Hf2CSe (R3m) by r2SCAN+SOC → calculated E_gap 0.00 eV